Q: What does LAK on r2SCAN geometries give for a Zn atom (bonded to 4 O; 3.92 Å from the defect) at an O vacancy holding one H (charge -1; as H on metal; the missing O was bonded to 1 In, 1 Ga and 1 Zn; nearest metals Zn at 2.0 Å, In at 2.1 Å, Ga at 2.2 Å, Ga at 2.6 Å and Ga at 2.9 Å) in a-InGaZnO₄ (remark: such values missed their lab check; a learned potential made the glass; it may ionize in a larger cell; metals trap two of the electrons, and in HSE06 such forms are almost never as stable as charge +1)?
A: The electric quadrupole interaction constant C_Q(⁶⁷Zn) is -20.5 MHz.